First-principles data

| Crystal | Symmetry | Theory | Mixing energy relative to Zn2GeSiN4 and Zn2SnSiN4 in the Pc structure [meV per atom] |
|---|---|---|---|
| triclinic Ge1 N8 Si2 Sn1 Zn4 | P1 | PBE | 9.091 |